formula  symmetry  system  method  remark  island shape anisotropy (largest width over smallest width)  proportion of the island's periphery along the close-packed A and B steps in alternation [%]  fraction of the island perimeter made up of open steps along [1-100] [%]
Co  P6_3/mmc  large two-dimensional adatom island on the (0001) face, no reconstruction, 2D Wulff construction at 0 K, edges: close-packed steps alternating A and B, and the open step parallel to [1-100]  r²SCAN+rVV10 on rescaled PBEsol geometries  this method missed its lab check  1.04  52  48